DFT results

At the harmonic transition-state theory on rev-vdW-DF2 level, the C2H2* + O* → CHC* + OH* step on the (10-11) surface of Ru (remark: this method missed its lab check on barriers) shows a 200 °C forward rate constant per site at unit coverages, log10(k/s⁻¹) of 0.3, a 300 °C forward rate constant per site at unit coverages, log10(k/s⁻¹) of 2.5, a 400 °C forward rate constant per site at unit coverages, log10(k/s⁻¹) of 4.1 and a log₁₀(k_−1/s⁻¹), reverse step, per site with θ = 1 for each reacting adsorbate, T = 300 °C of 4.9.